zirconium trialuminide (Pm3̄m), under an applied pressure of 12 GPa
functional: r2SCAN meta-GGA
density of states N(E) averaged over approximately EF ± 0.2 eV: 0.387 states/eV per atom
average band velocity magnitude at EF: 8.147 10⁵ m/s

Zr₄NiCu intermetallic (Cmmm), in the Zr₄PdCu lattice
functional: DFT (PBEsol)
lowest zone-centre optic mode frequency (negative when imaginary): 45.05 cm⁻¹

PNO (P3₂)
functional: MS1
mean atomic volume: 11.3 A^3/atom

Si₃P₄ (Fd3̄m)
functional: DFT (PBEsol)
mean atomic volume: 16.9 A^3/atom

Al₆GaBN₈ (F4̄3m), under an applied pressure of 3 GPa
functional: HSE06 hybrid DFT
calculated electronic band gap: 4.50 eV

cobalt nickel boride CoNiB₂ (Amm2)
functional: MACE-MPA-0 (machine-learned potential)
mean atomic volume: 7.9 A^3/atom

Ta₂Ru₂PtCo₃ intermetallic (C2/m)
functional: PET-OMat-S (machine-learned potential)
remark: without LO-TO splitting
maximum zone-center phonon frequency (no LO-TO splitting): 261 cm⁻¹

TiRhAg₂Al₈ intermetallic (P422)
functional: r²SCAN+D3(BJ)-ATM
mean atomic volume: 16.8 A^3/atom

Ga₆P₃As₂Sb (P4̄m2)
functional: DFT (PBEsol)
heat of formation: -0.30 eV per atom

dimolybdenum nitride (Pmmn)
functional: r²SCAN+SOC
density of states N(E) averaged over approximately EF ± 0.2 eV: 0.350 states/eV per atom

Cd₅Cu intermetallic (P4/mmm)
functional: PET-MAD-S 1.6 (machine-learned potential)
remark: without LO-TO splitting
maximum zone-center phonon frequency (no LO-TO splitting): 156 cm⁻¹

TiCu₃ intermetallic (Fm3̄m)
functional: HSE06 hybrid DFT
mean atomic volume: 12.9 A^3/atom